Calculated properties

amorphous SiC:H dielectric whose H atomic fraction is 42% (represented by Si40C44H60), reaction Si-CH3 + HBr → Si-Br + CH4 of one molecule with one Si-CH3 bond, at one 1.87 Å bond picked for a low transition state, with the attacked Si bonded to 1 H and 3 C, and the leaving C to 3 H and 1 Si at angles of 107°, 112° and 114° to the bond, with the molecule beside it, before it reacts
functional: r2SCAN+rVV10
remark: the glass is a bond-switching model
distance between the attacked Si and the leaving C: 1.88 angstrom
internuclear distance r between the attacked silicon and the bromine of the attacking molecule: 3.38 angstrom
distance between the Br of the molecule and the transferred H: 1.43 angstrom
distance between the leaving C and the transferred H: 2.81 angstrom